Computed values

When Si3C5 (P-43m) is calculated with Tersoff (force field), the lowest Γ-point phonon frequency excluding acoustic modes (imaginary reported as negative) is 729.7 1/cm.
We ran DFT (LDA) on NbMnCoAl (F-43m) and found that its lowest Γ-point phonon frequency excluding acoustic modes (imaginary reported as negative) is 220.6 1/cm.